Simulation summary

[r2SCAN on HSE06 geometries] monoclinic HfO2 in P21/c, Br substitutional on O, charge 0, spin 1/2, on the O site with 3 Hf at a mean 2.08 Å, about C1 symmetry, nucleus: Br with 3 Hf at 2.49 to 2.68 Å and 4 O at 2.60 to 2.84 Å, part of the defect, 2.49 Å from the atom with the most spin (remark: the isotropic part lacks core polarization; in a test radical the isotropic part was over 25% off the all-electron value): isotropic ⁷⁹Br hyperfine coupling a = -12.1 MHz, axial ⁷⁹Br hyperfine coupling b (A∥ = a + 2b) = -2.10 MHz